{"compound": "hexagonal yttrium palladium germanide (Y2PdGe3)", "space_group": "P6/mmm, no. 191", "method": "r2SCAN", "cell volume per atom [Å³/atom]": 20.6}